Calculated properties

Formula & Symmetry & Theory & Average distance from the Sn site to its 5 nearest neighbors [angstrom] \\
\hline
Sn6S5 & C2/m & GGA-PBEsol & 2.861 \\